First-principles data

Within r2SCAN, ordered Mg<sub>0.5</sub>Zn<sub>0.5</sub>O [#123] is found to have an a of 3.001 angstrom, a lattice parameter c of 4.234 angstrom, a calculated density of 5.300 g/cm³, an average nearest-neighbor distance of 2.117 angstrom, a d<sub>min</sub>(O–first shell) of 2.117 angstrom and a maximum distance from O to its first-shell neighbors of 2.122 angstrom.